DFT results

| compound | symmetry | method | E_form [eV per atom] |
|---|---|---|---|
| Rb4PaNp3Te8 | R-3m | r2SCAN+rVV10 | -1.35 |
| Ba2Cd2O2TeS | P3m1 | r2SCAN+rVV10 | -1.82 |
| HfCs2Cl2F4 | C2/m, no. 12 | r2SCAN+rVV10 | -3.28 |
| Y2ScRhGa3Si2 | Amm2 | r2SCAN | -0.84 |
| BiSr2O4 | Pbam, no. 55 | r2SCAN | -2.25 |
| NiSc2S | Cmcm, no. 63 | r2SCAN | -1.27 |
| Mn2Cs5S6 | C2/c, no. 15 | r2SCAN+rVV10 | -1.20 |
| PtPdLaSi | P4/nmm, no. 129 | r2SCAN | -1.00 |
| BiAu5Pd4 | C2/m, no. 12 | r2SCAN | -0.06 |
| InBa2SbO6 | Fm-3m, no. 225 | r2SCAN | -2.41 |
| Yb2AsI | R-3m, no. 166 | r2SCAN+rVV10 | -1.59 |
| AlGa2Ir2CoTi3 | Amm2, no. 38 | r2SCAN | -0.77 |
| AmFe4Cu3O12 | Im-3, no. 204 | r2SCAN+U | -1.55 |
| CsLi2ScI6 | R-3 | r2SCAN+rVV10 | -1.46 |
| C9H10AsNO4 | P-1 | r2SCAN+rVV10 | -0.34 |
| Cs2MoOS3 | Pnma | r2SCAN+rVV10 | -1.47 |